{"formula": "Ir3Mg2Zr", "sg": "Cmmm", "case": "(010) slab, 6.7 Å thick layer", "xc": "r²SCAN+SOC", "remark": "doubtful", "density of states within about 0.2 eV of the Fermi level [states/eV per atom]": 0.684}